Computed values

[scalar-relativistic MP2] isolated neutral Ag–Cd atom pair, lowest-energy state found, with respect to the isolated atoms (remark: not checked against measurements; less sure, as one determinant describes the pair poorly): interaction energy (1.3 Å apart) = 73.14 eV
[r2SCAN on HSE06 geometries] α-quartz SiO2 (P3221), interstitial N, charge -2, spin 1/2, about C1 symmetry, nucleus: O with 2 Si at 1.60 Å, 2.87 Å from the atom with the most spin (remark: this charge is never the stable one; in a test radical the isotropic part was over 25% off the all-electron value): isotropic ¹⁷O hyperfine coupling a = -4.14 MHz, axial ¹⁷O hyperfine coupling b (A∥ = a + 2b) = -1.43 MHz
[detailed balance with unit sticking on optB88-vdW//rev-vdW-DF2] Ir(CH₂CHCH₂)(CO)₃ adspecies on the Si-terminated (011) surface of IrSi (cell axes b < a < c) (remark: the same calculation in rev-vdW-DF2 missed its lab check on binding energies): log10 of the desorption rate constant in s⁻¹ (200 °C) = -8.8, log10 of the desorption rate constant in s⁻¹ (300 °C) = -3.7, log10 of the desorption rate constant in s⁻¹ (400 °C) = -0.1
[HSE06 on r2SCAN+rVV10 geometries] P21/c monoclinic phase of Hf₀.₅Zr₀.₅O₂ with Ca dopants on 6.25% of cation sites and Nb co-dopants on 12.5%, unstressed, disorder represented by a single Hf₁₃Zr₁₃Nb₄Ca₂O₆₄ quasirandom cell (remark: not checked against measurements): highest filled level relative to the polar Pca21 phase's (aligned at the anions) = -0.15 eV, lowest empty level relative to the polar Pca21 phase's (aligned at the anions) = 0.01 eV